DFT results

- lutetium fluoride (space group Pm3̄m), substitutional sulfur impurity at the fluorine site (S_F), substitution level 1/24: r2SCAN meta-GGA substitution energy E_sub 5.67 eV
- Ni₂SrSi₂ (space group I4/mmm), neutral strontium monovacancy (V_Sr), 25-atom simulation cell: r²SCAN+rVV10 density of states within about 0.4 eV of the Fermi energy 0.580 states/eV per atom
- orthorhombic SiP2 (space group Pnma), sheet, 2 layers: HSE06+D3(BJ) electron affinity (EA) 4.00 eV
- Zn₂Cd₃MgO₆ (space group Pm), substitutional iron impurity at the zinc site (Fe_Zn) (site 1 of 2), substitution level 1/4: r2SCAN meta-GGA substitution energy E_sub 0.41 eV
- Al₃Mn₂Si₂ (space group Cm), neutral aluminum self-interstitial (Alᵢ), 35-atom simulation cell: DFT-LDA density of states within about 0.4 eV of the Fermi energy 0.438 states/eV per atom, total spin magnetic moment of the cell 0.000 μB, largest atomic spin magnetic moment 0.000 μB
- PtRb₂Te₂ (100) surface (space group Immm), film 4.0 angstroms in thickness: r²SCAN+SOC (remark: doubtful) work function 3.35 eV
- Al₉Pd₁₃ (space group P3̄m1), substitutional gold impurity at the palladium site (Au_Pd) (site 1 of 4), substitution level 1/26: DFT (PBEsol) substitution energy E_sub 0.31 eV
- InGa3Te2Se2 (space group R3m), neutral In vacancy, 32-atom cell: DFT-LDA (remark: doubtful: the moment doesn't fit the electron count, so bands are partly filled on this k-mesh) total spin magnetic moment of the cell 0.555 μB, largest atomic spin magnetic moment 0.082 μB
- yttrium(III) telluride (001) surface (space group Fddd), film 19.3 angstroms in thickness: HISS electron affinity (EA) 3.87 eV
- Ti₅Se₄ (space group I4/m), substitutional iridium impurity at the titanium site (Ir_Ti) (12-fold site), substitution level 1/15: vdW-DF-C09 density of states within about 0.4 eV of the Fermi energy 0.788 states/eV per atom
- Cu₁₃Au₂ (space group P1̄), substitutional lithium impurity at the gold site (Li_Au), substitution level 1/4: r²SCAN+SOC density of states within about 0.4 eV of the Fermi energy 0.286 states/eV per atom
- Mo₃SiGe₅ (space group C2): DFT-LDA (remark: doubtful: it includes the strain energy of another functional's geometry) ΔE_mix vs. P6222 MoSi₂ and P6222 MoGe₂ 12.38 meV/atom